First-principles data

CaMgSb2 in Pmmn, (100) surface, 10.9 Å film by HSE06 (remark: doubtful) => work function 4.1 eV